1. TaNb15 (Cmmm), neutral O_{i}, 32-atom supercell: r2SCAN+rVV10 density of states within about 0.4 eV of the Fermi level 1.143 states/eV per atom
2. orthorhombic PdSi, In_{Pd}, site fraction 1/16: r2SCAN meta-GGA lattice constant a 5.603 Å, lattice constant b 3.494 Å, lattice constant c 6.174 Å, mean distance from the doped site to its 10 nearest neighbours 2.783 Å, change in volume per atom 2.382 %
3. Rh3Zn (I4/mmm), neutral Zn-on-Rh antisite (site 1 of 2), 32-atom cell, Zn-rich: HSE06 hybrid DFT (remark: doubtful: it includes the strain energy of another functional's geometry) defect formation energy -0.2 eV
4. Rh3NiAl4 (P4/mmm), neutral Rh_{Al} (8-fold site), 32-atom supercell, referenced to the pure elements: DFT-LDA (remark: doubtful: it includes the strain energy of another functional's geometry) defect formation energy 3.0 eV